{"compound": "LaSnSe", "space_group": "P4/nmm", "system": "neutral Sn antisite on the La site (Sn(La)), 24-atom supercell", "method": "r2SCAN+SOC", "electronic density of states near the Fermi level (within about 0.4 eV) [states/eV per atom]": 0.423}
{"compound": "RhWO5", "space_group": "Pmma", "method": "AM05", "electronic density of states near the Fermi level (within about 0.4 eV) [states/eV per atom]": 0.354, "DOS spin polarization near EF [%]": 7.11, "maximum spin magnetic moment on a single atom [μ_B]": 0.148}
{"compound": "SnSi3C", "space_group": "Imm2", "system": "Ge incorporated on the C sublattice (Ge(C)) (next to 4 Sn), 1/10 substitution", "method": "HISS", "electronic density of states near the Fermi level (within about 0.4 eV) [states/eV per atom]": 0.021}
{"compound": "tau-MnAl", "space_group": "P4/mmm", "system": "Sb substituting for Mn, 1 in 16", "method": "DFT-HSE06", "electronic density of states near the Fermi level (within about 0.4 eV) [states/eV per atom]": 0.394, "DOS spin polarization near EF [%]": -23.77, "net spin magnetisation per cell [μ_B]": 55.92, "maximum spin magnetic moment on a single atom [μ_B]": 4.131}
{"compound": "La8Si5As", "space_group": "I-4", "system": "neutral As antisite on the Si site (As(Si)) (site 1 of 2), 28-atom supercell", "method": "DFT-r2SCAN", "electronic density of states near the Fermi level (within about 0.4 eV) [states/eV per atom]": 0.665}
{"compound": "Pd10AgAu", "space_group": "P4/mmm", "method": "DFT-HSE06", "electronic density of states near the Fermi level (within about 0.4 eV) [states/eV per atom]": 0.952}
{"compound": "TaW2Mo3", "space_group": "P4/mmm", "method": "HISS", "electronic density of states near the Fermi level (within about 0.4 eV) [states/eV per atom]": 0.353}
{"compound": "δ′-Ti2N", "space_group": "I41/amd", "system": "W incorporated on the Ti sublattice (W(Ti)), 1/20 substitution", "method": "HISS", "electronic density of states near the Fermi level (within about 0.4 eV) [states/eV per atom]": 0.329}
{"compound": "Ti2TaMoCo8", "space_group": "Pmm2", "system": "Hf substituting for Ti (next to 12 Co, 2 Ta and 2 Ti), 1 in 4", "method": "DFT-PBEsol", "electronic density of states near the Fermi level (within about 0.4 eV) [states/eV per atom]": 1.464, "DOS spin polarization near EF [%]": -10.13, "net spin magnetisation per cell [μ_B]": 5.654, "maximum spin magnetic moment on a single atom [μ_B]": 0.404}
{"compound": "Ta2WMo8", "space_group": "C2/m", "method": "rMS-RPBEl", "electronic density of states near the Fermi level (within about 0.4 eV) [states/eV per atom]": 0.498}
{"compound": "A15 Cr3Rh", "space_group": "Pm-3n", "method": "MS1", "electronic density of states near the Fermi level (within about 0.4 eV) [states/eV per atom]": 1.344}
{"compound": "Li4Pt3Si", "space_group": "R32", "system": "As incorporated on the Si sublattice (As(Si)), 1/4 substitution", "method": "MS0", "electronic density of states near the Fermi level (within about 0.4 eV) [states/eV per atom]": 0.249}
{"compound": "Hf11WO3", "space_group": "P1", "system": "close pair", "method": "DFT-HSE06", "remark": "doubtful: the cells may differ in a second way, such as a distortion that only some of them made, so their differences needn't come from the stated change", "electronic density of states near the Fermi level (within about 0.4 eV) [states/eV per atom]": 0.446}
{"compound": "TiSnTaS6", "space_group": "Cm", "system": "neutral S interstitial, 27-atom cell", "method": "HSE06+D3(BJ)", "electronic density of states near the Fermi level (within about 0.4 eV) [states/eV per atom]": 0.257}
{"compound": "LaCu2Sb2Se2O4", "space_group": "Fmmm", "system": "Cd incorporated on the Cu sublattice (Cd(Cu)), 1/6 substitution", "method": "DFT-r2SCAN", "remark": "doubtful: the average over energy may be far from the value at the Fermi level itself, and can even change the other way", "electronic density of states near the Fermi level (within about 0.4 eV) [states/eV per atom]": 0.205}
{"compound": "Cu2NiZnTe4", "space_group": "I-42m", "method": "BEEF-vdW", "electronic density of states near the Fermi level (within about 0.4 eV) [states/eV per atom]": 0.709}
{"compound": "La7Bi3N2", "space_group": "I4/mmm", "system": "In incorporated on the Bi sublattice (In(Bi)) (9-fold site), 1/6 substitution", "method": "DFT-r2SCAN", "electronic density of states near the Fermi level (within about 0.4 eV) [states/eV per atom]": 0.730}
{"compound": "L12 TaIr3", "system": "Rh incorporated on the Ir sublattice (Rh(Ir)), 1/24 substitution", "method": "optB88-vdW", "electronic density of states near the Fermi level (within about 0.4 eV) [states/eV per atom]": 0.414}
{"compound": "ordered Hf0.5Ti0.5Cr2", "space_group": "F-43m", "method": "DFT-HSE06", "electronic density of states near the Fermi level (within about 0.4 eV) [states/eV per atom]": 0.430}
{"compound": "Ba4ZnAg2Al", "space_group": "Pmm2", "method": "DFT-r2SCAN", "electronic density of states near the Fermi level (within about 0.4 eV) [states/eV per atom]": 0.893}
{"compound": "La3Cu", "space_group": "Pnma", "method": "DFT-PBEsol", "electronic density of states near the Fermi level (within about 0.4 eV) [states/eV per atom]": 1.288}
{"compound": "Ca2Pt3NiSi4", "space_group": "P-4m2", "system": "neutral Ni antisite on the Si site (Ni(Si)) (site 1 of 3), 30-atom supercell", "method": "DFT-r2SCAN", "electronic density of states near the Fermi level (within about 0.4 eV) [states/eV per atom]": 0.526}
{"compound": "Ti2Pd3Ag", "space_group": "P4mm", "system": "Pt incorporated on the Ag sublattice (Pt(Ag)), 1/4 substitution", "method": "DFT (LDA)", "electronic density of states near the Fermi level (within about 0.4 eV) [states/eV per atom]": 0.580}
{"compound": "Ag12CuIn3", "space_group": "P4/mmm", "system": "neutral vacancy on the Ag sublattice (V(Ag)) (site 4 of 5), 32-atom supercell", "method": "DFT-HSE06", "electronic density of states near the Fermi level (within about 0.4 eV) [states/eV per atom]": 0.270}